Crystal; System; Theory; Remark; Net spin moment (charge state +1) [μB]; Largest Hirshfeld spin of one atom, on Si (charge state +1) [μB]
O vacancy with added 2 H near the interface of SiO2 on the polar faces of 4H-SiC; 5.0 Å into the amorphous SiO2 from interface 1, the Si face (0001) of 4H-SiC against SiO2; hybrid DFT (HSE06); "one site in one model; the passivant doesn't stay bonded at the defect"; 1; 0.54